DFT results

Within LDA, EuScAl8 [C2/m] (-0.75% uniaxial strain along [010]) is found to have a longest center-to-vertex distance in the Eu coordination polyhedron of 3.615 Å and an avg. transverse strain εT of 0.296 %.